Within r2SCAN on HSE06 geometries, the (Sn_Ga + Va_As) complex in gallium(III) arsenide (GaAs) (charge +1, spin 1/2, about Cs symmetry, nucleus: As with 4 Ga at 2.44 to 2.48 Å, 2.48 Å from the atom with the most spin, mean of 2 alike) (remark: this charge is never the stable one; the sign means little, as η is near 1) is found to have a ⁷⁵As nuclear quadrupole coupling constant of 18.1 MHz.